{"compound": "near-interface oxygen interstitial in SiO2/4H-SiC(11-20)", "system": "3.5 Å into the amorphous SiO2 from interface 1, bonded to 1 O + 1 Si at charge +1, bonded to 2 Si at charge -2, Fermi level at the VBM of 4H-SiC, against O2 molecules", "method": "DFT-r2SCAN", "remark": "one site in one model; not converged with the cell's size; its depth differs with its charge; not checked against measurements", "ΔH_f (q = -2) [eV]": 2.54}
{"compound": "hfac adsorbed on Al/Cu-terminated θ-CuAl2(101)", "system": "hfac: hexafluoroacetylacetonate", "method": "optB88-vdW//rev-vdW-DF2", "remark": "the same calculation in rev-vdW-DF2 missed its lab check; the surface itself rearranges", "formation energy w.r.t. H2O(g) + CH4(g) + HF(g) + H2(g) [eV]": 7.05}
{"compound": "O interstitial near the amorphous HfO2/monolayer WS2 interface", "system": "0.1 Å into the monolayer WS2 from interface 1, bonded to 1 S at charge 0, bonded to 1 H + 1 Hf at charge -2, Fermi level at the VBM of monolayer WS2, against O2 molecules", "method": "r²SCAN+rVV10", "remark": "one site in one model; the defect moves or rebonds away from this site; not checked against measurements", "ΔH_f (q = -2) [eV]": 0.77}
{"compound": "SiHI2 adsorbed on Si-terminated tetragonal WSi2(112) precovered with 6.4 Br per nm²", "system": "1.24 nm² cell", "method": "rev-vdW-DF2", "remark": "this method missed its lab check on clean surfaces; the surface itself rearranges; the layer rearranges into a higher form than its reference, and a lower one may exist; the layer has a lower arrangement that the search missed", "formation energy relative to HI(g), SiH4(g) and H2(g) [eV]": -1.50}
{"compound": "atomic Co adsorbed on Al/Co-terminated CoAl(110) precovered with 4.4 AlCl per nm²", "system": "0.91 nm² cell", "method": "optB88-vdW//rev-vdW-DF2", "remark": "the same calculation in rev-vdW-DF2 missed its lab check on clean surfaces", "formation energy referenced to solid Co [eV]": 0.50}
{"compound": "CHOH adsorbed on Mo(110) precovered with 1.8 CH2CHCHCH2 per nm²", "system": "1.12 nm² cell", "method": "rev-vdW-DF2", "remark": "this method missed its lab check on clean surfaces; the layer has a lower arrangement that the search missed", "formation energy relative to CH4(g), H2O(g) and H2(g) [eV]": 1.05}
{"compound": "P adatom on Al-terminated NiAl(100)", "method": "r²SCAN+rVV10//rev-vdW-DF2", "remark": "the same calculation in rev-vdW-DF2 missed its lab check", "E_f (vs. PH3(g), H2(g)) [eV]": -2.14}
{"compound": "OOH adsorbed on Rh(111) precovered with 6.0 Cl per nm²", "system": "1.01 nm² cell", "method": "optB88-vdW//rev-vdW-DF2", "remark": "the same calculation in rev-vdW-DF2 missed its lab check on clean surfaces; an adsorbed state may be short-lived", "E_f (vs. H2O(g), H2(g)) [eV]": 3.32}
{"compound": "fluorine incorporated in place of oxygen in an amorphous Ga-Zn-O network (Ga-to-Zn ratio of 1 to 1)", "system": "for E_F at the conduction band minimum and ½F2 and ½O2 reservoirs, at the oxygen site formerly bound to gallium at 1.92 and 1.96 Å and zinc at 2.00 and 2.21 Å", "method": "DFT-r2SCAN", "remark": "a learned potential made the glass; not checked against measurements; one site in one model", "charged-state formation energy (q = -1) [eV]": 0.58}
{"compound": "nitrogen adatom on CHC-precovered iridium (211) (3.7 × 10¹⁴ CHC per cm²)", "system": "supercell area of 1.09 nm²", "method": "optB88-vdW//rev-vdW-DF2", "remark": "the same calculation in rev-vdW-DF2 missed its lab check on clean surfaces; the search may have missed a lower arrangement of the layer", "E_f (vs. NH3(g), H2(g)) [eV]": 0.92, "adsorption energy relative to that on the clean surface (positive = destabilized) [eV]": 0.74}
{"compound": "Ga-on-As defect near the interface of Al2O3 on an As-terminated GaAs(001) substrate", "system": "9.4 Å into the GaAs from interface 2, the lower As-terminated (001) face of GaAs against Al2O3, at a site bonded to 4 Ga, Fermi level at the VBM of GaAs, against α-Ga and grey As", "method": "HISS", "remark": "one site in one model; a hybrid's energy for a metal is a doubtful reference; not checked against measurements", "ΔH_f (q = -2) [eV]": 4.21}
{"compound": "Al-site Zn near the a-Al2O3/a-InGaZn4O7 interface", "system": "1.9 Å into the amorphous Al2O3 from interface 2, at a site bonded to 5 O, Fermi level at the VBM of amorphous InGaZn4O7, against hcp Zn and fcc Al", "method": "HISS", "remark": "one site in one model; not converged with the cell's size; a hybrid's energy for a metal is a doubtful reference; not checked against measurements", "ΔH_f (q = 0) [eV]": 6.75, "ΔH_f (q = -1) [eV]": 7.66}
{"compound": "CH3CHCCHCCHCH on Co/Si-terminated CoSi2(110)", "method": "optB88-vdW//rev-vdW-DF2", "remark": "the same calculation in rev-vdW-DF2 missed its lab check", "E_f (vs. CH4(g), H2(g)) [eV]": 5.93}
{"compound": "CTi", "space_group": "Fm-3m", "system": "v_{Ti}^{×} center, element-rich limits at μ_i = μ_i(pure element) or where a vacancy formation energy reaches zero, other compounds neglected", "method": "RPBE on r²SCAN geometries", "remark": "not checked against measurements; the vacancy reconstructs", "defect formation energy (Ti-rich) [eV]": 4.05, "defect formation energy (C-rich) [eV]": 3.55}
{"compound": "AlH(N(CH3)2) adsorbed on Al-terminated D023-ZrAl3(110)", "method": "RPBE//rev-vdW-DF2", "remark": "the same calculation in rev-vdW-DF2 missed its lab check", "formation energy (reference phases: Al(s), CH4(g), NH3(g), H2(g)) [eV]": 1.41}
{"compound": "V_O near the interfaces of a ZrO2/SiO2 bilayer on Si(001)", "system": "4.7 Å into the amorphous ZrO2 from interface 3, the second interface of SiO2 with ZrO2, at a site bonded to 3 Zr, Fermi level at the VBM of Si, against O2 molecules", "method": "DFT-HSE06", "remark": "one site in one model; the defect moves or rebonds away from this site; a lower structure may be missing; not checked against measurements", "ΔH_f (q = +2) [eV]": 3.50}
{"compound": "near-interface carbon interstitial in Al2O3/4H-SiC(0001)", "system": "4.0 Å into the amorphous Al2O3 from interface 2, the C face, (000-1), of 4H-SiC against Al2O3, bonded to 1 Al + 2 O at charge +2, bonded to 5 Al at charge -4, Fermi level at the VBM of 4H-SiC, against graphite", "method": "DFT-r2SCAN", "remark": "one site in one model; includes a wider rearrangement of the stack; its depth differs with its charge; not checked against measurements", "ΔH_f (q = -3) [eV]": 8.90}
{"compound": "O-site N near the a-Al2O3/a-InGa3Zn2O8 interface", "system": "0.2 Å into the amorphous InGa3Zn2O8 from interface 1, at a site bonded to 1 Al + 1 Ga + 1 Zn, Fermi level at the VBM of amorphous InGa3Zn2O8, against N2 molecules and O2 molecules", "method": "DFT-HSE06", "remark": "one site in one model; not checked against measurements", "ΔH_f (q = 0) [eV]": 4.68, "ΔH_f (q = -1) [eV]": 7.12}
{"compound": "Si vacancy near the SiO2/Si0.75Ge0.25(001) interface (Si0.75Ge0.25 strained to Si)", "system": "7.8 Å deep on the Si0.75Ge0.25 side of interface 1, 1 Ge + 3 Si nearest neighbours, E_F = E_VBM(Si0.75Ge0.25), referenced to elemental Si", "method": "DFT-r2SCAN", "remark": "one site in one model; not checked against measurements", "ΔH_f (q = +2) [eV]": 4.29, "ΔH_f (q = +1) [eV]": 3.77, "ΔH_f (q = 0) [eV]": 3.49, "ΔH_f (q = -1) [eV]": 3.74, "ΔH_f (q = -2) [eV]": 4.28}
{"compound": "interstitial O near the a-HfO2/a-InGaZn4O7 interface", "system": "z = 1.0 Å into a-InGaZn4O7 (z = 0 at interface 2), nearest bonded atoms 2 O at q = +2, 2 Hf and 1 Zn at q = -2, ε_F = ε_VBM of a-InGaZn4O7, μ set by molecular O2", "method": "DFT-HSE06", "remark": "one site in one model; not converged with the cell's size; its depth differs with its charge; not checked against measurements", "ΔH_f (q = -1) [eV]": 3.35}
{"compound": "interstitial O near the a-HfO2/a-InGaZnO4 interface", "system": "z = 4.5 Å into a-InGaZnO4 (z = 0 at interface 2), nearest bonded atoms 2 O at q = +2, 1 In and 2 Zn at q = -2, ε_F = ε_VBM of a-InGaZnO4, μ set by molecular O2", "method": "HISS", "remark": "one site in one model; not converged with the cell's size; not checked against measurements", "ΔH_f (q = +2) [eV]": -1.49, "ΔH_f (q = +1) [eV]": -0.56}
{"compound": "RuCl2 adsorbed on Al/Ru-terminated RuAl(110)", "method": "RPBE//rev-vdW-DF2", "remark": "the same calculation in rev-vdW-DF2 missed its lab check", "formation energy E_f with respect to solid ruthenium and gaseous HCl and H2 [eV]": -0.61}
{"compound": "Hf_Si in the vicinity of the HfO2/Si(001) interface", "system": "0.4 Å into the amorphous HfO2 from interface 2, the lower (001) face of Si against HfO2, at a site bonded to 2 O + 2 Si, Fermi level at the VBM of Si, against hcp Hf and Si", "method": "DFT-r2SCAN", "remark": "one site in one model; includes a wider rearrangement of the stack; not checked against measurements", "ΔH_f (q = +1) [eV]": -0.79, "ΔH_f (q = 0) [eV]": -0.58, "ΔH_f (q = -1) [eV]": 0.84}
{"compound": "O_i in a-In-Ga-O (In:Ga = 1:1)", "system": "where the defect of charge 0 is a peroxide species, first O coordinated to Ga at 1.91 Å and In at 2.38 Å, second to In at 2.12 and 2.13 Å, E_F at the bottom of the conduction band, with respect to 1/2 O2", "method": "HISS", "remark": "a learned potential made the glass; not checked against measurements, and a related check on crystals missed; a single hole may be bound too weakly; one site in one model", "charged-state formation energy (q = -1) [eV]": 0.45}
{"compound": "interstitial hydrogen near the interface of amorphous SiO2 on (010) β-Ga2O3", "system": "2.1 Å into the β-Ga2O3 from interface 2, bonded to 1 O at charge +1, bonded to 1 O at charge -1, Fermi level at the VBM of β-Ga2O3, against H2 molecules", "method": "HISS", "remark": "one site in one model; the H stays a proton, with its electrons on the stack's own atoms; not checked against measurements", "ΔH_f (q = -1) [eV]": 5.35}
{"compound": "SiH3SiHSiH3/TaSi2(10-12) (Si termination, N(CH3)2 precoverage 3.9 nm⁻²)", "system": "supercell area of 1.53 nm²", "method": "rev-vdW-DF2", "remark": "this method missed its lab check on clean surfaces; the layer rearranges into a higher form than its reference, and a lower one may exist; an adsorbed state may be short-lived", "E_f (vs. SiH4(g), H2(g)) [eV]": -0.52}
{"compound": "F_i in a melt-quenched a-InGaZnO4 model, dT/dt = -270 K/ps during the quench", "system": "site where it relaxes to a fluoride ion in charge state -1, F coordinated to two In atoms at 2.09 and 2.26 Å, E_F at the CBM, relative to ½F2", "method": "DFT-HSE06", "remark": "a learned potential made the glass; not checked against measurements; one site in one model", "charged-state formation energy (q = -1) [eV]": -3.71}
{"compound": "atomic H adsorbed on Al-terminated γ-TiAl(110) precovered with 10.2 CH3 per nm²", "system": "supercell area of 1.37 nm²", "method": "rev-vdW-DF2", "remark": "this method missed its lab check on clean surfaces; the surface itself rearranges; the layer rearranges into a lower form than its reference; may include a further rebuilding of the surface", "formation energy w.r.t. H2 gas [eV]": -0.78, "adsorption energy relative to that on the clean surface (positive = destabilized) [eV]": -0.21}
{"compound": "Hf(N(CH3)2)2Cp(NH) adsorbed on Hf/N-terminated HfN(100)", "method": "RPBE//rev-vdW-DF2", "remark": "the same calculation in rev-vdW-DF2 missed its lab check", "formation energy (reference phases: Hf(s), CH4(g), NH3(g), H2(g)) [eV]": 8.06}
{"compound": "N on O's site in amorphous Ga-Zn oxide (Ga:Zn = 2:1)", "system": "at an O site originally bonded to Ga at 1.83 Å, Ga at 1.84 Å, Zn at 2.02 Å, Fermi level at the conduction band minimum, against ½N2 and ½O2", "method": "HSE06 (relaxed in HSE06)", "remark": "a learned potential made the glass; not checked against measurements, and a related check on crystals missed; one site in one model", "charged-state formation energy (q = +1) [eV]": 6.53, "charged-state formation energy (q = 0) [eV]": 4.57, "charged-state formation energy (q = -1) [eV]": 3.81}